{"compound": "AgNi3", "space_group": "No. 221", "method": "rVV10", "remark": "without LO-TO splitting", "highest Γ-point phonon frequency [cm⁻¹]": 251}
{"compound": "Sn2Li3NaO6", "space_group": "No. 1", "method": "r2SCAN", "effective mass of electrons [m_e]": 0.43}